{"compound": "TlLuTe2", "space_group": "R-3m", "method": "DFT (r2SCAN)", "rigidity modulus [GPa]": 22, "Young's modulus E [GPa]": 54}
{"compound": "Sr3CdV12O32", "space_group": "C2/m", "method": "r²SCAN+U", "rigidity modulus [GPa]": 36, "Young's modulus E [GPa]": 90}
{"compound": "Ho2PSe", "space_group": "Pmmn", "system": "(102) facet", "method": "DFT (r2SCAN)", "surface energy [J m-2]": 0.78}
{"compound": "Ca8La8CdCo7Nb8O48", "space_group": "P1", "method": "r²SCAN+U", "bulk modulus [GPa]": 157}
{"compound": "ferroelectric orthorhombic ZrO2", "system": "Fe_i", "method": "the study of a defect (r²SCAN, against HSE06's band edges)", "ΔHf of the defect at EF = E_VBM + Eg/2 in its most favorable growth limit [eV]": 2.90, "midgap interstitial formation energy E_form relative to the elemental phase [eV]": 2.90}
{"compound": "CuMg2InS4", "space_group": "Pmn21", "method": "DFT (r2SCAN)", "energy gain upon hole self-trapping [eV]": 0.04, "hole polaron level above the VBM [eV]": 0.15}
{"compound": "TiTa5", "space_group": "P21/m", "method": "DFT (r2SCAN)", "rigidity modulus [GPa]": 56, "Young's modulus E [GPa]": 153}
{"compound": "Sc2NiSi3", "space_group": "Amm2", "method": "DFT (r2SCAN)", "formation energy [eV per atom]": -0.40}
{"compound": "Mg4Mo2O9", "space_group": "P-3c1", "method": "hybrid DFT (HSE06)", "net magnetic moment μ [μB per atom]": 0.00}
{"compound": "In2GeSiSe6", "space_group": "P31m", "method": "r²SCAN+rVV10", "volume per atom [Å³/atom]": 25.3}
{"compound": "HoMnAl", "space_group": "Imma", "method": "DFT (r2SCAN)", "remark": "4f moments left out", "highest magnetic moment on any atom [Bohr magnetons]": 3.75, "magnetisation μ0M [T]": 0.00, "Fermi-level spin polarization magnitude [%]": 0.00, "ferromagnetic stabilization energy relative to the lowest competing magnetic order [meV per magnetic atom]": -61}
{"compound": "KFeMo2O8", "space_group": "C2/c", "system": "(001) surface", "method": "r²SCAN+U", "anion-site hydrogen adsorption energy ΔE_ads [eV]": -0.06}
{"compound": "NbVSi4", "space_group": "P2", "method": "DFT (r2SCAN)", "net magnetic moment μ [μB per atom]": 0.00}
{"compound": "Zr3InC2 MAX phase", "method": "DFT (r2SCAN)", "mass per unit volume [g/cm³]": 6.86, "decomposition energy ΔEd (compound minus competing phases) [meV/atom]": -14, "cohesive energy Ec [eV per atom]": 6.69, "electronic DOS g(EF) [per eV per atom]": 0.25}
{"compound": "PbZrO4", "space_group": "I41/a", "system": "neutral Zr vacancy, Zr-rich", "method": "DFT (r2SCAN)", "formation enthalpy [eV]": 14.67}
{"compound": "CsGeVS5", "space_group": "P-1", "method": "DFT (r2SCAN)", "computed band gap Eg [eV]": 0.97}
{"compound": "MgTiPt2", "space_group": "P4/mmm", "system": "(110) facet", "method": "DFT (r2SCAN)", "work function φ [eV]": 4.38}
{"compound": "PbSn3", "space_group": "P-4m2", "system": "(103) facet", "method": "DFT (r2SCAN)", "remark": "perhaps lowered by a distortion", "surface energy [J m-2]": 0.54}
{"compound": "YbNiBi", "space_group": "F-43m", "system": "(210) surface", "method": "r²SCAN+rVV10", "work function φ [eV]": 3.75}
{"compound": "chalcopyrite CdSiAs2", "space_group": "I-42d", "system": "light: sun, lifetime: 1, gap: HSE06, bands: semilocal", "method": "AMSET (on r²SCAN's bands)", "electron mobility in the cell [cm2/V·s]": 2407.5, "hole mobility in the cell [cm2/V·s]": 357.8}
{"compound": "α-PdBi2", "space_group": "C2/m", "method": "DFT (r2SCAN)", "mass per unit volume [g/cm³]": 11.31, "decomposition energy ΔEd (compound minus competing phases) [meV/atom]": 18, "cohesive energy Ec [eV per atom]": 3.08, "electronic DOS g(EF) [per eV per atom]": 0.36, "lab value": "density = 11.5 g/cm³ (froodite, synthetic, measured)"}
{"compound": "MgHf3N4", "space_group": "Pm-3m", "system": "(100) facet", "method": "DFT (r2SCAN)", "remark": "on the MgHfN2 side of (100), O next to Hf, H to N", "DFT-r2SCAN energy of side-by-side H2O dissociation products [eV]": -1.44}
{"compound": "In2SnO5", "space_group": "Pnnm", "method": "hybrid DFT (HSE06)", "computed smallest direct gap [eV]": 2.89, "computed band-gap energy (incl. SOC) [eV]": 2.62}
{"compound": "PdIn16Nb15O48", "space_group": "P1", "method": "r²SCAN+rVV10", "rigidity modulus [GPa]": 19, "Young's modulus E [GPa]": 50}